With ωB97X-D3(BJ), we obtain for the transition state of the gas-phase ligand exchange Ni(Me-amd)2 + BH3 → NiH(Me-amd) + BH2N(C(CH3)(NCH3))(CH3) (singlet path, step 2 of 2; Me-amd: N,N'-dimethylacetamidinate) (remark: spin-contaminated) a B-N bond distance (bond that forms during the reaction) of 1.41 Å and a Mayer bond order of the B–N bond formed in the reaction of 1.26.